- reaction Rh(EtCp)(cod)(g) + 39/2 H2(g) → Rh(s) + 15 CH4(g), cod: 1,5-cyclooctadiene: ωB97M(2) with measured sublimation enthalpies (remark: the same calculation in ωB97M-V missed its lab check) ΔH_r at 298 K -13.46 eV
- Mo6 S8 Sb1 (#148), r2SCAN structure: r²SCAN average carrier speed at the Fermi level 1.99 ×10⁵ m/s
- W (#229), substitutional Se on the W site at the maximum of the generalized stacking fault energy (GSFE) curve for 1/2[1-11] slip on the (110) plane: RPBE on r2SCAN geometries (remark: not checked against measurements) ΔE_seg (site adjacent to the fault plane, nearest position, negative = segregation favored) -1.124 eV
- Si(100)-(2×1):H (one H on each dimer atom) with 5.1 H per nm² replaced by Cl, 1.18 nm² cell: r2SCAN+rVV10 (remark: this method missed its lab check on level shifts) shift of the vacuum level from the unmodified surface, relative to the potential deep in the slab 0.90 eV
- wurtzite AlN with Be on 12.5% of the cation sites and Ge on 12.5% of the cation sites, stress-free, one quasi-random Al36Be6Ge6N48 cell: LDA (remark: not checked against measurements) a lattice parameter 3.059 Å, c-axis lattice constant 4.912 Å
- an isolated pair of neutral Li and Cr atoms, lowest electronic state found, relative to the separate atoms: scalar-relativistic r2SCAN (remark: not checked against measurements) E_int at R = 2.2 Å -0.417 eV
- Sb_6 cluster adsorbed on Mo(110), lowest form found, unreacted with the surface: RPBE (remark: the same calculation in r2SCAN+rVV10 missed its lab check; a larger cell may hold a lower, longer shape) energy to remove one atom from the cluster as an isolated adatom -0.14 eV
- wurtzite CoO(0001) with 5.7 bridging OH per nm² (a model of cobalt's native oxide), reaction HfCl4 → HfCl3* + Cl* at a full inhibitor layer of acetic acid (bound by AcOH + OH* → C2H3O2* + H2O; 5.7 per nm²), 1.40 nm² cell, gas at 10 Pa: transition-state theory on rev-vdW-DF2//r2SCAN+rVV10 (remark: not checked against measurements; an unconfirmed saddle; in the adsorbed product the ligand only bridges to the surface; the product can fall back, so it assumes a further step that takes 1 s; this method nearly closes the oxide's gap; with estimated vibrations) log10 of the net turnover frequency in s⁻¹ at 150 °C, neglecting competing reactions -23.3, log10 of the net turnover frequency in s⁻¹ at 250 °C, neglecting competing reactions -21.3, log10 of the net turnover frequency in s⁻¹ at 350 °C, neglecting competing reactions -19.9
- amorphous InGaZnO4 with a low mass density of 5.24 g cm⁻³, O atom (neighbours Ga at 1.82 Å (which has 3 O), Zn at 1.92 Å (4 O), In at 2.24 Å (6 O); 1.96 Å from the defect) at an O vacancy (charge +1; the missing O was bonded to 1 Ga and 2 Zn; nearest metals Ga at 1.5 Å, Zn at 1.8 Å, Zn at 2.1 Å, Zn at 3.4 Å and Ga at 3.6 Å): HSE06 on r2SCAN geometries (remark: a learned potential made the glass; this form is never the stable one in HSE06) s contribution to the local spin moment in the PAW sphere 0.006 electrons, on-site p spin magnetisation within the PAW radius 0.063 electrons
- MoP (P-6m2), r2SCAN structure: r2SCAN with spin–orbit coupling + Boltzmann transport with a constant mean free path (remark: not checked against measurements) Δρ_⊥/ρ_0 (orbital, averaged over three axes, Bλ = 100 T·nm) 0.17 %, Δρ_⊥/ρ_0 (orbital, averaged over three axes, Bλ = 1000 T·nm) 7.9 %, ordinary (orbital) longitudinal magnetoresistance averaged over three axes at a field–mean-free-path product of 100 T nm 0.052 %, ordinary (orbital) longitudinal magnetoresistance averaged over three axes at a field–mean-free-path product of 1000 T nm 3.1 %
- otherwise H-passivated 4H-SiC(0001) surface with bilayer-high steps, reaction C2H4(g) → C2H4* (addition to dangling bonds; one C atom bonds to each site) at two neighbouring atoms of a step's edge (bare C and bare C), 2.62 nm² cell: rev-vdW-DF2//r2SCAN+rVV10 (remark: r2SCAN+rVV10 missed its lab check on barriers; a spin crossing wasn't calculated; a structure isn't fully relaxed; its electronic state is in doubt) energy barrier measured from the adsorbed state 0.29 eV, relative energy of the transition state (zero = separated reactants) 0.05 eV, activation energy of the reverse reaction 3.30 eV, overall activation energy, largest rise from any state to a later one 0.29 eV
- dissociative electron capture by gaseous WCl2Br3 to give WCl2Br2 + Br⁻: PBE0-D3(BJ)//ωB97X-D3(BJ) (remark: not checked against measurements) minimum energy thermochemically required for the reaction at 0 K -1.14 eV
- Ir(acac) adsorbed on Ir(111), acac: acetylacetonate: rev-vdW-DF2 shortest bond between an Ir atom of the adsorbate and an Ir atom of the surface 2.42 Å, d_min(C–Ir), adsorbate C to surface Ir 2.15 Å, d_min(O–Ir), adsorbate O to surface Ir 2.12 Å, Ir–C bond length in the adsorbate 2.10 Å, longest carbon-carbon bond length in the adsorbate 1.54 Å, Ir–O bond length in the adsorbate 1.98 Å
- wurtzite GaN (P63mc), Zn on Ga's site, charge 0, spin 1/2, about Cs symmetry, nucleus: Ga with 4 N at 1.93 to 1.95 Å, 1.95 Å from the atom with the most spin: r2SCAN on HSE06 geometries (remark: the isotropic part lacks core polarization; in a test radical the isotropic part was over 25% off the all-electron value) A_iso(⁶⁹Ga) -61.6 MHz, dipolar hyperfine coupling T(⁶⁹Ga) (A∥ = A_iso + 2T) 1.07 MHz
- Ge (#227), Pt interstitial at the (111) intrinsic stacking fault, charge 0, relative to its lowest site in the bulk: PBEsol on rescaled r2SCAN geometries (VASP) (remark: not checked against measurements) site energy at 0.0 Å from the fault center with 6 Ge neighbors -0.315 eV
- gas-phase electron-impact dissociative ionization W(NH2)2 + e⁻ → NH2⁺ + W(NH2) + 2e⁻: r2SCAN-D4//ωB97X-D3(BJ) (remark: not checked against measurements; a ground state's spin is unsure) minimum energy thermochemically required for the reaction at 0 K 15.28 eV
- SiO2 on Si3N4, N atom (bonded to 3 Si at 1.71 to 1.74 Å; 4.6 Å from the defect's centre; 1.8 Å into the amorphous Si3N4 from the interface) at an O vacancy (charge 0; 1.4 Å into the amorphous SiO2 from the interface) in a stack: HSE06 ΔSCF (remark: atoms' shifts narrowly missed their lab check; one small model of the interface; atoms move off their sites) E_B(N 1s, with defect) − E_B(N 1s, same atom without defect) -0.21 eV
- Pd2Si (P-62m), r2SCAN structure: r²SCAN ballistic conductance per unit area across the (0001) plane 0.483 ×10¹⁵ S/m², ballistic conductance per unit area across the (10-10) plane 0.359 ×10¹⁵ S/m², ballistic conductance per unit area across the (11-20) plane 0.368 ×10¹⁵ S/m², ballistic conductance per unit area across the (10-11) plane 0.445 ×10¹⁵ S/m²
- amorphous Ga-Zn-O with Ga:Zn = 1:1, O atom (neighbours Ga at 1.86 Å (which has 4 O), Ga at 1.88 Å (3 O), Zn at 1.96 Å (4 O); 3.07 Å from the defect) at an O vacancy (charge +1; the missing O was bonded to 2 Ga and 1 Zn; nearest metals Ga at 1.8 Å, Zn at 2.5 Å, Ga at 2.7 Å, Zn at 3.6 Å and Ga at 3.7 Å): HSE06 on r2SCAN geometries (remark: a learned potential made the glass; this form is never the stable one in HSE06) s contribution to the local spin moment in the PAW sphere 0.008 electrons, on-site p spin magnetisation within the PAW radius 0.052 electrons
- SnF(OH) + OH dissociation channel of the isolated SnF(OH)2 molecule: r2SCAN-D4//ωB97X-D3(BJ) (remark: not checked against measurements) D_0 1.79 eV
- Si2* -> 2 Si* on Al-terminated Al3Ti(110): harmonic transition-state theory on rev-vdW-DF2 (remark: this method missed its lab check on barriers) lg(k_fwd/s⁻¹) at 200 °C 10.2, lg(k_fwd/s⁻¹) at 300 °C 10.7, lg(k_fwd/s⁻¹) at 400 °C 11.0, log10 of the reverse rate constant in s⁻¹ at 300 °C, per site at unit coverages 9.0
- CrB-type YSi (#63), r2SCAN structure, axes c < a < b: HSE06 + Boltzmann transport with a constant mean free path (remark: the same calculation in r2SCAN missed its lab check; so anisotropic that a polycrystal's value can lie far from the mean) apparent Hall density at T = 295 K based on the magnitude of the average R_H 6.10 ×10²² cm⁻³, Hall mobility μ_H at 295 K per nanometer of mean free path 0.578 cm²/(V s)
- amorphous In-Ga-Zn oxide (In:Ga:Zn = 1:1:2), Zn atom (neighbours O at 1.96, 1.98, 2.03 and 2.43 Å; H at 1.68 Å; nearest metal Ga at 2.72 Å; 1.68 Å from the defect) at interstitial H (charge -1; as H on metal; nearest metals Zn at 1.7 Å, Ga at 1.7 Å, Zn at 2.9 Å, Zn at 3.0 Å and In at 3.3 Å): r²SCAN (remark: such values missed their lab check; a learned potential made the glass; usually not the lowest form at this charge; includes a lasting rearrangement of the glass) zinc-67 quadrupolar coupling C_Q 24.1 MHz, asymmetry parameter of the nuclear quadrupole interaction 0.27
- amorphous In-Ga-Zn-O (In:Ga:Zn = 2:1:1), In atom (bonded to 6 O at 2.06 to 2.42 Å), defect-free, quenched sample 4: r²SCAN (remark: such values missed their lab check, which had only other elements; a learned potential made the glass) ¹¹⁵In quadrupolar coupling constant C_Q -277 MHz, asymmetry parameter of the nuclear quadrupole interaction 0.66
- interstitial N at the coincidence interface of Si-terminated NiSi2(111) with Ti-terminated TiN(111), one solute atom per 0.88 nm², matched at 7:12 surface cells, rotated by 10.9°, TiN strained by -2.8% and -2.8%: PBEsol (remark: the same calculation in r2SCAN missed its lab check; an idealized interface, with no sites tried inside the TiN; the conductor would break within itself first) Rice-Wang change in work of separation per solute atom, solute on the TiN fracture surface (negative if embrittling) -1.74 eV
- N1 Re3 (#187): PBEsol (remark: not checked against measurements) ballistic conductance per unit area across the (0001) plane 1.00 ×10¹⁵ S/m², ballistic conductance per unit area across the (10-10) plane 0.741 ×10¹⁵ S/m², ballistic conductance per unit area across the (11-20) plane 0.751 ×10¹⁵ S/m², ballistic conductance per unit area across the (10-11) plane 0.831 ×10¹⁵ S/m², orientation-averaged ballistic conductance per unit area 0.898 ×10¹⁵ S/m²
- (N2)_i in a-InZnO (In:Zn = 1:1), Fermi level at the conduction band minimum, against N2 gas: HSE06 (remark: a learned potential made the glass; not checked against measurements; without dispersion) σ(E_f) across void-adjacent sites for q = 0 0.56 eV
- polar orthorhombic (Pca21) Hf0.5Zr0.5O2 with Y on 6.25% of the cation sites and compensating vacancies on 1.56% of the O sites, (001) film at -1% biaxial strain, one quasi-random Hf15Zr15Y2O63 cell, uniform polarization reversal with oxygen crossing the cation planes, through Pbcm: r2SCAN+rVV10 (remark: this method missed its lab check; real films switch at far lower fields) intrinsic coercive field from the maximum slope of the switching path, forward 17.6 MV/cm, homogeneous-switching coercive field from the path's steepest slope, backward 16.7 MV/cm
- 5-layer stack of WSe2 in AbA CaC BcB CbC BaB stacking, sites lettered from the bottom, anions in capitals: LDA (remark: not checked against measurements) VBM energy with the top-side vacuum level set to zero -5.093 eV, conduction-band minimum (CBM) measured from the upper-surface vacuum level -4.146 eV
- the gas-phase reaction SbF2 → SbF + F: ωB97M(2)//PBE0-D3(BJ) enthalpy of bond dissociation at 298 K 440.0 kJ mol⁻¹
- amorphous HfO2 with 6.7 OH per 100 Å² of surface, reaction HexSH → C6H13S* + H* (by S-H scission; HexSH = hexanethiol), 1.19 nm² cell, gas at 10 Pa: transition-state theory on r2SCAN+rVV10 (remark: this method missed its lab check on sticking probabilities; one patch of a glass that a learned potential made; other bonds change too; the product can fall back, so it assumes a further step that takes 1 s; with estimated vibrations) log10 of the net turnover frequency in s⁻¹ at 150 °C, neglecting competing reactions -3.3, log10 of the net turnover frequency in s⁻¹ at 250 °C, neglecting competing reactions -5.4, log10 of the net turnover frequency in s⁻¹ at 350 °C, neglecting competing reactions -6.9, log10 of the net turnover frequency in s⁻¹ at 450 °C, neglecting competing reactions -7.9
- gaseous MoSF⁻, quintet, anion of: fluorosulfidomolybdenum: ωB97M-V//ωB97X-D3(BJ) (remark: the singlet is spin-contaminated, so the true gap may differ much; a ground state's spin is unsure) singlet–quintet electronic energy gap, E(singlet) − E(quintet) 0.44 eV